DFT results

- (101̄0) wurtzite magnesium telluride surface, 8.0 Å thick film: PBE theoretical electronic band gap 2.48 eV [measured: bulk MgTe (β, wurtzite, P63mc): band gap 3.49 eV (direct)]
- hexagonal close-packed zirconium, substitutional Nb atom (Nb_Zr), substitution level 1/36: PBEsol DOS within ~0.4 eV of EF 1.201 states/eV per atom
- CoCu₂ intermetallic (Fm3̄m): BLYP DOS within ~0.4 eV of EF 1.278 states/eV per atom, spin polarisation of the electronic states near the Fermi level -71.96 %, largest local spin magnetic moment μ_spin 1.472 μ_B
- gallium germanium telluride, neutral Ge vacancy (V_Ge) in a sheet, 24-atom host supercell: PBEsol thickness excluding van der Waals radii 8.149 Å, average outward displacement of the defect's nearest neighbors -0.466 Å, largest displacement of a host atom 1.144 Å
- Ti₂CN (R3̄m), neutral N vacancy (V_N), 28-atom host supercell: LDA DOS within ~0.4 eV of EF 0.291 states/eV per atom
- cadmium copper sulfide (CdCu₃S₄) (P3m1), neutral Cu vacancy (V_Cu) (site 2 of 3), 32-atom cell, chemical potentials of the pure elements: PBEsol ΔEf 2.00 eV
- Sn3PbC2Ge2 (R3m): PBEsol formation enthalpy 0.69 eV/atom
- Li4AgCl5 (I4/mmm), (100) surface, 3.7 Å film: PBEsol E_vac − E_CBM 2.66 eV
- Pb2TeS (P4/mmm): PET-MAD-S 1.6 (machine-learned potential) cell volume per atom 31.1 A^3/atom
- Zn2SiO4 (Pbam), (010) surface, 4.7 Å film: rigid-ion Morse (force field) surface energy γ 1.73 J/m^2
- (112̄0) MgCd₃Se₂Te₂ surface (P3m1), 9.0 Å thick film: SevenNet-0 (machine-learned potential) surface energy γ 0.19 J/m^2
- gallium bismide, thin film exposing the (110) face, roughly 11 Å in thickness, outermost Bi sites occupied by Sb: HSE06+D3(BJ) E_vac − E_VBM 4.58 eV
- cinnabar (mercuric sulfide), (101̄0)-oriented surface, 11.9 Å thick film: PBEsol average nearest-neighbor distance 2.360 Å, separation of the film's two opposite outermost atomic planes 12.50 Å, minimum interatomic distance 2.339 Å
- Pt2Mo-type VNi2 (Immm), (001) surface, 15.0 Å film: WC DOS within ~0.2 eV of EF 1.093 states/eV per atom
- Ni2B (I4/mcm), (101) surface, 6.4 Å film: PET-OMat-S (machine-learned potential) surface energy γ 2.28 J/m^2
- LaYAl₆ intermetallic (P6̄m2), (112̄0)-oriented surface, 9.6 Å thick film: r2SCAN (remark: doubtful: it includes the strain energy of another functional's geometry) surface energy γ 1.23 J/m^2
- CoPt intermetallic, thin film exposing the (112̄0) face, roughly 8 Å in thickness, a {110} face of the cubic parent, outermost cobalt substituted with iridium: LDA DOS within ~0.2 eV of EF 1.460 states/eV per atom, spin polarisation of the electronic states near the Fermi level -23.72 %, largest local spin magnetic moment μ_spin 1.801 μ_B
- (112̄0) zinc germanium dinitride surface (R3m), 9.7 Å thick film: PBEsol E_vac − E_CBM 5.12 eV
- tungsten ruthenium nitride (WRuN) (P4/nmm), substitutional C on the N site (C_N), dopant: C, 25%: PBE DOS within ~0.4 eV of EF 0.657 states/eV per atom
- Pb3S2Se (Imm2), (100) surface, 8.6 Å film: HSE06@PBE theoretical electronic band gap 1.77 eV
- rhodium iridium oxide (RhIrO₄) (Cmmm), neutral antisite Ir on the Rh sublattice (Ir_Rh), 24-atom host supercell: PBE average outward displacement of the defect's nearest neighbors -0.007 Å, largest displacement of a host atom 0.012 Å
- tungsten iron cobalt phosphide (WFeCo₂P₂) (Pmn2₁), (100)-oriented surface, 7.2 Å thick film: PBEsol work function φ 4.89 eV
- CePd2Ga2 (P4/nmm), (100) surface, 8.4 Å film: PBEsol surface energy γ 1.32 J/m^2
- strontium digallide (P6/mmm), neutral O interstitial (Oᵢ), 24-atom host supercell: MS2 DOS within ~0.4 eV of EF 0.403 states/eV per atom